[r2SCAN on HSE06 geometries] diamond cubic Si, Co_Si defect, charge -2, spin 3/2, about Td symmetry, nucleus: Co with 4 Si at 2.31 Å, part of the defect and with the most spin (remark: transition-metal guests' couplings missed their lab check; sensitive to the k-mesh; the orbital term is left out, and may be large; in a test radical the isotropic part was over 25% off the all-electron value): one-third of the trace of the ⁵⁹Co hyperfine tensor = -36.6 MHz, b(⁵⁹Co) (defined by A∥ = a + 2b) = 0.00 MHz
[RPBE at r2SCAN's lattice] beta-Si₃N₄ (space group P6₃/m, no. 176), N_Si defect, charge +2, Cs symmetry, local vibrational mode: the 3rd highest of 4, mostly of atoms other than the defect's N, in a phonon gap (remark: its lab check passed, but had no case like this): ω_harm = 831 cm^-1
[r2SCAN+rVV10] Ruddlesden–Popper (RP) compound Ca₂TiO₄, stress-free, space group Pbca (remark: not checked against measurements): average Ca–ligand bond length = 2.409 Å, shortest bond distance involving calcium = 2.263 Å, effective coordination number (ECoN) of Ca = 6, maximum calcium offset with respect to its site in the ideal structure = 0.18 Å, average Ti–ligand bond length = 1.947 Å, shortest bond distance involving titanium = 1.937 Å
[vdW-DF2] SiMe2(NMe2)2 adsorbed on bare RuO2(110), coverage 0.85 per nm², reacted: split into SiC4H12N (on O) and C2H6N (on Ru), 1 Si-N bond opened (remark: the same calculation in r2SCAN+rVV10 missed its lab check; other products may be lower): reaction energy for chemisorption from the gas, with reaction at the surface (negative = exothermic) = -2.92 eV
[optB88-vdW//rev-vdW-DF2] atomic H adsorbed on Ir(111) precovered with 1.9 acac per nm², 1.61 nm² cell, acac: acetylacetonate (remark: the same calculation in rev-vdW-DF2 missed its lab check on clean surfaces): reaction energy of formation from gaseous H₂ = -0.45 eV
[LAK on r2SCAN geometries] low-density amorphous structure of InGaZnO₄ at 4.75 grams per cubic centimetre, O atom (bonded to 1 In, 1 Ga and 2 Zn; 2.65 Å from the defect) at an O vacancy (charge 0; the missing O was bonded to 2 In, 1 Ga and 1 Zn; nearest metals Ga at 2.0 Å, Zn at 2.5 Å, In at 2.6 Å, In at 2.9 Å and Zn at 3.3 Å) (remark: such values missed their lab check; a learned potential made the glass): ¹⁷O QCC (C_Q) = -2.21 MHz
[a collision-limit estimate on CCSD(T)//PBE0-D3(BJ)] gas-phase reaction GeMe3Cl → GeMe2Cl + Me (remark: not checked against measurements): log₁₀ of the upper-bound high-pressure-limit rate coefficient in s⁻¹ at 200 °C = -18.5, log₁₀ of the upper-bound high-pressure-limit rate coefficient in s⁻¹ at 300 °C = -12.0, log₁₀ of the upper-bound high-pressure-limit rate coefficient in s⁻¹ at 400 °C = -7.4
[r2SCAN+rVV10] Ga-substituted polar orthorhombic Hf₀.₅Zr₀.₅O₂ with Ga on 12.5% of cation sites and 3.12% of the O sites vacant to compensate it, (001) film, +2% biaxial strain, one Hf₁₄Zr₁₄Ga₄O₆₂ SQS (remark: the polar phase is strongly distorted): mean Bader net atomic charge on gallium = 1.99 e, mean Bader net atomic charge on hafnium = 2.72 e, mean Bader net atomic charge on zirconium = 2.69 e, mean Bader net atomic charge on oxygen = -1.35 e
[HSE06//r2SCAN+rVV10] 4H-SiC(0001), with one H on each top Si atom, after adsorbing 2.0 O per nm², reaction H2O(g) → O(surface) + H2(g), 0.98 nm² cell (remark: r2SCAN+rVV10 missed its lab check on metals; a rebuilt layer, which a real surface needn't reach; on the hexagonally stacked one of this polytype's two terraces): mean reaction energy between zero coverage and this coverage = -0.78 eV
[r2SCAN+rVV10] HCOOH on clean RuAl(110), molecular adsorbate, areal density 1.00 nm⁻² (remark: at best metastable, as a reacted form is lower in r2SCAN+rVV10): Q_Bader(adsorbate), net = -0.82 e, work function shift upon adsorption = -0.60 eV
[r2SCAN ΔSCF on r2SCAN+rVV10 geometries] bare AlN(101̄0) surface, C atom (in C3H9Si; bonded to 3 H and Si, and to Al of the surface) of reacted SiMe3Cl (split into C3H9Si (on Al and N) and Cl (on Al)), adsorbed at an areal density of 1.08/nm² (remark: its lab check passed, but had no case like this; other products may be lower): C 1s core-level binding energy (CLBE, from the surface's pre-adsorption vacuum level, aligned to one measured peak) = 289.75 eV
[optB88-vdW//rev-vdW-DF2] CHOH adsorbate on Ru(101̄5) (remark: the same calculation in rev-vdW-DF2 missed its lab check): formation energy (gas-phase references: CH₄, H₂O, H₂) = 0.85 eV
[r2SCAN+rVV10] bare TiC(100), full inhibitor layer of butanethiol (bound by BuSH → C4H9S* + H*), 1.21 nm² cell, 2.5 molecules per nm²: mean interatomic distance of the S-Ti bonds to the surface = 2.55 Å, mean interatomic distance of the S-C bonds to the surface = 1.80 Å, Bader charge of the largest adsorbed moiety of a molecule, averaged over the molecules = -0.19 e, μ_cell(inhibited) − μ_cell(uninhibited), positive for the positive end outward = 1.21 e Å
[r2SCAN molecular dynamics] clean (100)-oriented tungsten surface, one impact of a neutral 8 eV He atom, incidence ⊥ surface, two top-layer W atoms 1.45 and 1.70 Å off the incident axis, slab T = 0 K, depth from the top host atom (+ below, − above) (remark: one trajectory, not a mean): E_kin,proj(t = 24.2 fs) = 1.49 eV, E_kin,proj(t = 27.6 fs) = 3.13 eV, E_kin,proj(t = 36.5 fs) = 5.65 eV, E_kin,proj(t = 43.8 fs) = 7.09 eV, E_kin,proj(t = 47.3 fs) = 7.19 eV, E_kin,proj(t = 54.3 fs) = 7.27 eV
[LAK on r2SCAN geometries] a-In₂O₃, O atom (bonded to 3 In; 3.94 Å from the defect) at interstitial H (charge -1; as H on metal; nearest metals In at 1.8 Å, In at 1.9 Å, In at 2.8 Å, In at 2.9 Å and In at 3.5 Å) (remark: such values missed their lab check; a learned potential made the glass; usually not the lowest form at this charge): ¹⁷O QCC (C_Q) = 4.10 MHz
[ωB97M-V/C-PCM//B3LYP-D4] reaction of the OH⁻ ion with Si(SiH₃)(SnH₃)(OH)-H (a cluster model of SiGeSn) in water that breaks the Si-H bond, 3 additional explicit water molecules, 1 M etchant, associative mechanism (remark: this method missed its lab check): Gibbs free energy barrier at 25 °C (largest rise from the reactants or any preceding minimum) = 46.4 kJ/mol, log10(k_Eyring/s⁻¹) per bond at 25 °C with 1 mol/L etchant = 4.7
[HSE06 + Boltzmann transport with a constant relaxation time] KHg2 (space group Imma), r2SCAN structure, axes a < b < c (remark: the same calculation in r2SCAN missed its lab check on Hall coefficients for a constant mean free path): ordinary RH at 295 K (H ∥ a, low-field limit, negative if electron-like) = -3.70 ×10⁻¹⁰ m³/C, ordinary RH (B ∥ b, B → 0, 295 K) = -0.484 ×10⁻¹⁰ m³/C, low-field ordinary Hall coefficient RH at 295 K for B ∥ c = -1.95 ×10⁻¹⁰ m³/C, orientationally averaged weak-field ordinary Hall coefficient at 295 K = -2.04 ×10⁻¹⁰ m³/C
[r2SCAN] the Σ13 (320)[001] symmetric tilt grain boundary in fluorite CoSi2 (remark: a lower structure may exist; may depend on the cell's size): minimum Co-Co internuclear distance = 2.53 Å, minimum Co-Si distance = 2.21 Å, minimum Si-Si internuclear distance = 2.41 Å
[RPBE//rev-vdW-DF2] W(CH₃)₄ adsorbed on Si-terminated t-WSi₂(112) (remark: the same calculation in rev-vdW-DF2 missed its lab check; some starts fell apart, so it may be short-lived): formation energy (reference species: W(s), CH₄(g), H₂(g)) = 4.86 eV
[LAK on r2SCAN geometries] In-Ga-O in the amorphous phase (In:Ga at. ratio 3:1), O atom (bonded to 3 In; 3.85 Å from the defect) at an O vacancy (charge +2; the missing O was bonded to 4 In and 1 Ga; nearest metals Ga at 2.2 Å, In at 2.2 Å, In at 2.4 Å, In at 2.5 Å and In at 2.6 Å) (remark: such values missed their lab check; a learned potential made the glass; includes a lasting rearrangement of the glass): ¹⁷O QCC (C_Q) = -3.06 MHz
[ωB97X-D3(BJ)] gaseous TaF5(NCMe)⁻, doublet, anion of: (acetonitrile)pentafluorotantalum: ZPVE = 1.530 eV
[ωB97X-D3(BJ)] transition state of the gas-phase silylation MoO2(acac)2 + Si2H6 → MoO2(SiH3)(acac) + SiH3OC(CH3)(CHC(CH3)(O)), singlet path; acac: acetylacetonate: imaginary-mode wavenumber (magnitude) = 131 cm^-1, length of the additional Mo-H bond between the two reactants = 1.87 Å, order of the additional molybdenum-hydrogen bond between the two reacting species from Mayer analysis = 0.41, total Hirshfeld charge of the reactant 1 fragment = 0.08 e
[B2GP-PLYP-D3(BJ)//ωB97X-D3(BJ)] the gas-phase dissociative electron attachment e⁻ + InMe2(NMe2) → InMe2⁻ + NMe2 (remark: not checked against measurements): thermochemical threshold at 0 K = 1.49 eV
[r2SCAN+rVV10] lanthanum and niobium co-doped ZrO₂, monoclinic P21/c polymorph, 6.25% and 6.25% of cation sites respectively, polar-phase (001) in-plane lattice, ε∥ = 0%, this phase in its lowest-energy epitaxial orientation, single quasirandom Zr₂₈La₂Nb₂O₆₄ supercell: unit-cell volume per cation site = 35.30 Å³, half the trace of the in-plane stress tensor (tensile positive) = -0.7 GPa